First-principles data

Task: estimate the r2SCAN+U result for Ti3SnO8 (Pmma).
Answer: density 4.49 g/cm³ and energy above competing phases 37 meV/atom